Calculated properties

MFM capacitor at V = 0 (film: Pca21 Hf0.5Zr0.5O2 (001), both electrodes: W (110)), 8 cation planes thick, ordered alloy, bcc W strained to fit the film, abrupt single-domain model, polarization counted from cubic fluorite, with V in place of all the outermost cations and 1/2 O added for each outermost cation at its top interface, polarized toward the top interface, at the interface that the polarization points toward by r2SCAN+rVV10 (remark: not checked against measurements; the film reconstructed here) => distance from the film's outermost cations to the electrode's first plane 2.36 Å, buckling of the electrode's first plane 0.42 Å, Bader charge of the nearer half of the electrode 5.34 e/nm², mean Bader charge of the film's outermost O -1.13 e, greatest height of the film's O beyond its outermost cations 1.24 Å
(0001)-oriented wurtzite Al0.67Sc0.33N between shorted (111)-oriented platinum electrodes, 8 cation planes thick, ordered alloy with zigzag chains of the rarer cation, fcc Pt strained to fit the film, abrupt single-domain model, with W in place of the metal of the electrode's first plane at its top interface, polarized away from the top interface, at the interface that the polarization points toward by r2SCAN+rVV10 (remark: not checked against measurements) => distance from the film's outermost cations to the electrode's first plane 2.40 Å, buckling of the electrode's first plane 0.09 Å, Bader charge of the nearer half of the electrode -6.05 e/nm², mean Bader charge of the film's outermost N -2.18 e, greatest height of the film's N beyond its outermost cations -0.51 Å
a shorted capacitor of polar (Pca21) Hf0.5Zr0.5O2 (001) between Ti-ended TiN(111) electrodes, 8 cation planes thick, ordered alloy, rock-salt TiN strained to fit the film, abrupt single-domain model, polarization counted from cubic fluorite, with Ru in place of the metal of the electrode's first plane at its top interface, polarized away from the top interface, at the interface that the polarization points away from by r2SCAN+rVV10 (remark: not checked against measurements; the film became distorted at an interface; the film reconstructed here) => distance from the film's outermost cations to the electrode's first plane 2.67 Å, buckling of the electrode's first plane 0.33 Å, Bader charge of the nearer half of the electrode 2.89 e/nm², mean Bader charge of the film's outermost O -1.23 e, greatest height of the film's O beyond its outermost cations 1.50 Å
(0001)-oriented wurtzite Al0.75Y0.25N between short-circuited zirconium-terminated ZrN(111) electrodes, interface with P oriented into the electrode, 8 cation planes in the film, ordered zigzag chains of minority cations, film's in-plane lattice imposed on NaCl-type ZrN, abrupt monodomain model by r2SCAN+rVV10 (remark: not checked against measurements) => distance from the film's outermost cations to the electrode's first plane 2.53 Å, buckling of the electrode's first plane 0.22 Å, Bader charge of the nearer half of the electrode 2.37 e/nm², mean Bader charge of the film's outermost N -2.29 e, greatest height of the film's N beyond its outermost cations -0.08 Å
(0001)-oriented wurtzite Al0.67Sc0.33N between shorted (110)-oriented molybdenum electrodes, 8 cation planes thick, ordered alloy with zigzag chains of the rarer cation, bcc Mo strained to fit the film, abrupt single-domain model, with Al in place of the metal of the electrode's first plane at its top interface, polarized away from the top interface, at the interface that the polarization points away from by r2SCAN+rVV10 (remark: not checked against measurements; an electrode reconstructed) => distance from the film's outermost cations to the electrode's first plane 2.55 Å, buckling of the electrode's first plane 0.61 Å, Bader charge of the nearer half of the electrode 6.16 e/nm², mean Bader charge of the film's outermost N -2.28 e, greatest height of the film's N beyond its outermost cations 0.70 Å
a shorted capacitor of polar (Pca21) Hf0.5Zr0.5O2 (111) between Pt(111) electrodes, 6 cation planes thick, ordered alloy, fcc Pt strained to fit the film, abrupt single-domain model, polarization counted from cubic fluorite, with Si in place of all the outermost cations at its top interface, polarized toward the top interface, at the interface that the polarization points toward by r2SCAN+rVV10 (remark: not checked against measurements; an electrode reconstructed; the film reconstructed here) => distance from the film's outermost cations to the electrode's first plane 2.70 Å, buckling of the electrode's first plane 0.40 Å, Bader charge of the nearer half of the electrode -1.23 e/nm², mean Bader charge of the film's outermost O -1.46 e, greatest height of the film's O beyond its outermost cations 1.08 Å
a shorted capacitor of polar (Pca21) ZrO2 (111) between Ag(111) electrodes, 6 cation planes thick, fcc Ag strained to fit the film, abrupt single-domain model, polarization counted from cubic fluorite, at the interface that the polarization points toward by r2SCAN+rVV10 (remark: not checked against measurements; the electrode is strained by up to 6.2%) => distance from the film's outermost cations to the electrode's first plane 3.12 Å, buckling of the electrode's first plane 0.25 Å, Bader charge of the nearer half of the electrode -0.61 e/nm², mean Bader charge of the film's outermost O -1.32 e, greatest height of the film's O beyond its outermost cations 0.88 Å
MFM capacitor at V = 0 (film: Pca21 Hf0.5Zr0.5O2 (001), both electrodes: Mo (110)), 8 cation planes thick, ordered alloy, bcc Mo strained to fit the film, abrupt single-domain model, polarization counted from cubic fluorite, with Mg in place of all the outermost cations and 1 O removed for each outermost cation at its top interface, polarized away from the top interface, at the interface that the polarization points away from by r2SCAN+rVV10 (remark: not checked against measurements; the film became distorted at an interface; the film reconstructed here) => distance from the film's outermost cations to the electrode's first plane 2.81 Å, buckling of the electrode's first plane 0.24 Å, Bader charge of the nearer half of the electrode 0.84 e/nm²
TiN(001)/P4mm-PbZr0.5Ti0.5O3(001)/TiN(001) capacitor under short-circuit boundary conditions, 17 cation planes thick, ending in PbO, ordered alloy, rock-salt TiN strained to fit the film, abrupt single-domain model, at the interface that the polarization points toward by r2SCAN+rVV10 (remark: not checked against measurements; the electrode is strained by up to 5.5%) => distance from the film's outermost cations to the electrode's first plane 2.83 Å, buckling of the electrode's first plane 0.17 Å, Bader charge of the nearer half of the electrode 0.49 e/nm², mean Bader charge of the film's outermost O -1.23 e, greatest height of the film's O beyond its outermost cations -0.16 Å
(0001)-oriented wurtzite Zn0.67Mg0.33O between shorted (110)-oriented tungsten electrodes, 8 cation planes thick, ordered alloy with zigzag chains of the rarer cation, bcc W strained to fit the film, single domain, at the interface that the polarization points away from by r2SCAN+rVV10 (remark: not checked against measurements; the electrode is strained by up to 5.7%; an interface reacted) => distance from the film's outermost cations to the electrode's first plane 2.61 Å, buckling of the electrode's first plane 0.25 Å, Bader charge of the nearer half of the electrode 5.73 e/nm², mean Bader charge of the film's outermost O -1.31 e, greatest height of the film's O beyond its outermost cations 1.38 Å
shorted capacitor of (0001)-oriented wurtzite-type GaN with (001)-oriented, MoO2-terminated SrMoO3 electrodes, 8 cation planes thick, cubic perovskite SrMoO3 strained to fit the film, abrupt single-domain model, at the interface that the polarization points away from by r2SCAN+rVV10 (remark: not checked against measurements) => distance from the film's outermost cations to the electrode's first plane 2.78 Å, buckling of the electrode's first plane 0.57 Å, Bader charge of the nearer half of the electrode 2.52 e/nm², mean Bader charge of the film's outermost N -1.47 e, greatest height of the film's N beyond its outermost cations 0.75 Å
tetragonal P4mm PbTiO3(001) ferroelectric capacitor with Au(001) electrodes under short-circuit boundary conditions, 17 cation planes, TiO2 termination, gold (fcc) strained to fit the film, abrupt single-domain model, at the interface P is directed away from by r2SCAN+rVV10 (remark: not checked against measurements; the electrode is strained by up to 5.7%) => distance from the film's outermost cations to the electrode's first plane 2.56 Å, buckling of the electrode's first plane 0.00 Å, Bader charge of the nearer half of the electrode 1.68 e/nm², mean Bader charge of the film's outermost O -1.15 e, greatest height of the film's O beyond its outermost cations 0.29 Å
a shorted capacitor of polar (Pca21) Hf0.5Zr0.5O2 (001) between O-ended IrO2(100) electrodes, 8 cation planes thick, ordered alloy, rutile IrO2 strained to fit the film, abrupt single-domain model, polarization counted from cubic fluorite, with 1 O added for each outermost cation at its top interface, polarized away from the top interface, at the interface that the polarization points away from by r2SCAN+rVV10 (remark: not checked against measurements; the film became distorted at an interface; the film reconstructed here) => distance from the film's outermost cations to the electrode's first plane 2.19 Å, buckling of the electrode's first plane 0.62 Å, Bader charge of the nearer half of the electrode 1.33 e/nm², mean Bader charge of the film's outermost O -0.76 e, greatest height of the film's O beyond its outermost cations 1.69 Å
tetragonal P4mm BaTiO3(001) ferroelectric capacitor with Pt(001) electrodes under short-circuit boundary conditions, 25 cation planes, BaO termination, platinum (fcc) strained to fit the film, abrupt single-domain model, at the interface P is directed away from by r2SCAN+rVV10 (remark: not checked against measurements) => distance from the film's outermost cations to the electrode's first plane 2.67 Å, buckling of the electrode's first plane 0.45 Å, Bader charge of the nearer half of the electrode -0.03 e/nm², mean Bader charge of the film's outermost O -1.18 e, greatest height of the film's O beyond its outermost cations 0.34 Å
shorted capacitor of wurtzite Al0.67Sc0.33N (0001) on Mo(110) and under Ru(0001), 8 cation planes thick, ordered alloy with zigzag chains of the rarer cation, bcc Mo and hcp Ru strained to fit the film, abrupt single-domain model, polarized toward the top interface, at the interface that the polarization points toward by r2SCAN+rVV10 (remark: not checked against measurements) => distance from the film's outermost cations to the electrode's first plane 2.39 Å, buckling of the electrode's first plane 0.28 Å, Bader charge of the nearer half of the electrode -4.22 e/nm², mean Bader charge of the film's outermost N -2.19 e, greatest height of the film's N beyond its outermost cations -0.42 Å
a shorted capacitor of wurtzite Al0.86Sc0.14N (0001) between N-ended NbN(111) electrodes, 8 cation planes thick, ordered alloy with zigzag chains of the rarer cation, rock-salt NbN strained to fit the film, single domain, at the interface that the polarization points away from by r2SCAN+rVV10 (remark: not checked against measurements; an electrode reconstructed; an interface reacted; the film reconstructed here) => distance from the film's outermost cations to the electrode's first plane 3.16 Å, buckling of the electrode's first plane 0.38 Å, Bader charge of the nearer half of the electrode 2.31 e/nm², mean Bader charge of the film's outermost N -2.10 e, greatest height of the film's N beyond its outermost cations 0.67 Å
a shorted capacitor of wurtzite Ga0.67Sc0.33N (0001) between Cu(111) electrodes, 8 cation planes thick, ordered alloy with zigzag chains of the rarer cation, fcc Cu strained to fit the film, abrupt single-domain model, at the interface that the polarization points away from by r2SCAN+rVV10 (remark: not checked against measurements) => distance from the film's outermost cations to the electrode's first plane 2.53 Å, buckling of the electrode's first plane 0.38 Å, Bader charge of the nearer half of the electrode 2.85 e/nm², mean Bader charge of the film's outermost N -1.56 e, greatest height of the film's N beyond its outermost cations 0.82 Å
tetragonal P4mm KNbO3(001) ferroelectric capacitor with Rh(001) electrodes under short-circuit boundary conditions, 16 cation planes thick, ending in NbO2 below and KO above, fcc Rh strained to fit the film, abrupt single-domain model, polarized toward the top interface, reached by spontaneous reversal from the opposite polarity, at the interface that the polarization points toward by r2SCAN+rVV10 (remark: not checked against measurements) => distance from the film's outermost cations to the electrode's first plane 2.56 Å, buckling of the electrode's first plane 0.30 Å, Bader charge of the nearer half of the electrode 0.56 e/nm², mean Bader charge of the film's outermost O -1.12 e, greatest height of the film's O beyond its outermost cations 0.19 Å
a shorted capacitor of polar (Pca21) Hf0.5Zr0.5O2 (001) between RuAl(110) electrodes, 8 cation planes thick, ordered alloy, CsCl-type RuAl strained to fit the film, abrupt single-domain model, polarization counted from cubic fluorite, with 1/2 O removed and 1/2 F added for each outermost cation at its top interface, polarized toward the top interface, at the interface that the polarization points away from by r2SCAN+rVV10 (remark: not checked against measurements) => distance from the film's outermost cations to the electrode's first plane 2.74 Å, buckling of the electrode's first plane 0.28 Å, Bader charge of the nearer half of the electrode 4.25 e/nm², mean Bader charge of the film's outermost O -1.40 e, greatest height of the film's O beyond its outermost cations 1.59 Å